Calculated properties

* Mg6In5Al (Immm): DFT-r2SCAN Vzz at the Al nucleus -0.76 ×10²¹ V/m², Al-site field-gradient asymmetry parameter 0.17, Al quadrupolar coupling magnitude 2.68 MHz, highest nuclear quadrupole resonance frequency of aluminum 0.800 MHz